AlHf8Ge3 (P422) | PBEsol (remark: doubtful) | ΔH_mix relative to Hf2Ge (I4/mcm) and Hf2Al (I4/mcm) -11.78 meV atom⁻¹